Simulation summary

According to GGA-PBEsol, CaHfMoO₆ (P312, No. 149) has a hole eff. mass (directional harmonic avg.) of 4.365 m_e.
At the AM05 level, Cs₂Ca₂Cl₅Br (Cmmm, No. 65) (remark: doubtful) shows a hole eff. mass (directional harmonic avg.) of 1.701 m_e.
According to PBE+D3, Zn₂STe (R3m, No. 160) (-1.6% (0001) biaxial strain) (remark: doubtful: the gap is so narrow that the bands may be inverted) has a hole eff. mass (directional harmonic avg.) of 0.170 m_e.
According to PBE+D3(BJ), sinoite (Si₂N₂O) (+0.5% (001) biaxial strain) has a hole eff. mass (directional harmonic avg.) of 2.201 m_e.
According to GGA-PBE, AlInPAs (R3m, No. 160) has a hole eff. mass (directional harmonic avg.) of 0.175 m_e.
At the GGA-PBEsol level, CdSnPbCl₆ (P312, No. 149) (remark: doubtful) shows a hole eff. mass (directional harmonic avg.) of 0.864 m_e.
At the WC level, CaAl2HfO6 (Imm2) shows a hole eff. mass (directional harmonic avg.) of 1.249 m_e.
At the GGA-PBE level, MgZn₄S₅ (R3m, No. 160) (+3% equibiaxial strain in (0001), other strain components zero) shows a hole eff. mass (directional harmonic avg.) of 0.471 m_e, a ΔE vs. the undeformed cell of 17.09 meV/atom and an average in-plane stress (tensile positive) of 4.117 GPa.
According to PW91, Cs4BiTaBr12 (P-3m1) has a hole eff. mass (directional harmonic avg.) of 2.250 m_e.
At the PBE+D4 level, Ga₂Al₂PAs₃ (Cm, No. 8) (-1% [100] uniaxial strain) shows a hole eff. mass (directional harmonic avg.) of 0.209 m_e.
According to GGA-PBEsol, BaAl2SnO6 (R32) has a hole eff. mass (directional harmonic avg.) of 1.066 m_e.
At the GGA-PBEsol level, Al₃PN₂ (Cmc2₁, No. 36) (remark: doubtful) shows a hole eff. mass (directional harmonic avg.) of 0.996 m_e.
At the mBJ level, SnGe₄Si₇ (Cm, No. 8) (ε = +2.25% along [010], all other strain components zero) shows a hole eff. mass (directional harmonic avg.) of 0.197 m_e.
At the r2SCAN+D4 level, willemite-II Si₃N₄ ([001]–[110] shear strain: +2.25%) (remark: doubtful) shows a hole eff. mass (directional harmonic avg.) of 1.262 m_e.
According to GGA-PBEsol, Ba₂BiNbO₆ (Amm2, No. 38) (remark: doubtful) has a hole eff. mass (directional harmonic avg.) of 0.310 m_e.
According to PBE+D3(BJ), MgSnO2 (P4mm) (at 4 GPa) has a hole eff. mass (directional harmonic avg.) of 0.628 m_e.
At the GGA-PBE level, ScInGa2O6 (R3) (+1.5% biaxial strain in the (0001) plane, other dimensions held) shows a hole eff. mass (directional harmonic avg.) of 2.071 m_e.
At the WC level, YScInN₃ (P3m1, No. 156) (remark: doubtful) shows a hole eff. mass (directional harmonic avg.) of 0.415 m_e.
At the LDA level, Ge5SiN8 (F-43m) (+1% uniaxial strain along [001]) shows a hole eff. mass (directional harmonic avg.) of 0.713 m_e.
According to PBE+D3(BJ), kesterite MgCu₂SnS₄ (-0.75% [001] uniaxial strain) has a hole eff. mass (directional harmonic avg.) of 0.338 m_e.
According to GGA-PBEsol, HfSn2SiO8 (Pmmm) (+2% biaxial strain in the (001) plane) has a hole eff. mass (directional harmonic avg.) of 1.986 m_e, a ΔE vs. the undeformed cell of 15.40 meV/atom and an average in-plane stress (tensile positive) of 10.89 GPa.
According to GGA-PBE, ScPb₂TaO₆ (Pmm2, No. 25) (-3% [100] uniaxial strain) (remark: doubtful) has a hole eff. mass (directional harmonic avg.) of 0.623 m_e.
According to PBE+D3, Bi₃SbTe₆ (R3m, No. 160) (-2.4% (0001) biaxial strain) has a hole eff. mass (directional harmonic avg.) of 0.076 m_e, a ΔE vs. the undeformed cell of 8.778 meV/atom and an average in-plane stress (tensile positive) of -1.742 GPa.
According to LDA, GaAlPAs (P3m1, No. 156) (-0.5% (0001) biaxial strain) has a hole eff. mass (directional harmonic avg.) of 0.209 m_e, a ΔE vs. the undeformed cell of 0.658 meV/atom and an average in-plane stress (tensile positive) of -0.960 GPa.
At the mBJ level, Ba2ZrSnO6 (P4/mmm) (+2.4% biaxial strain in the (001) plane, other dimensions held) shows a hole eff. mass (directional harmonic avg.) of 1.855 m_e.
According to GGA-PBE, BaCdOSe (Pm, No. 6) has a hole eff. mass (directional harmonic avg.) of 0.356 m_e.
According to r²SCAN, Ge2ZnO3 (C2/m) has a hole eff. mass (directional harmonic avg.) of 1.196 m_e.
According to GGA-PBE, SrSnO₂ (P2₁/m, No. 11) ([001]–[010] shear strain: +1.5%) has a hole eff. mass (directional harmonic avg.) of 2.832 m_e.
According to PBE+D3(BJ), AlB5P6 (P-6m2) has a hole eff. mass (directional harmonic avg.) of 0.399 m_e.
According to r2SCAN+D3(BJ)-ATM, Ba₃Ti₂SnO₉ (Cmmm, No. 65) (-1.2% [100] uniaxial strain) (remark: doubtful) has a hole eff. mass (directional harmonic avg.) of 1.194 m_e.
At the GGA-PBEsol level, rhombohedral BiFeO₃ (-1.2% (0001) biaxial strain) (remark: doubtful) shows a hole eff. mass (directional harmonic avg.) of 2.495 m_e.
At the r2SCAN+rVV10 level, GaB3N3P (P3m1) shows a hole eff. mass (directional harmonic avg.) of 0.554 m_e.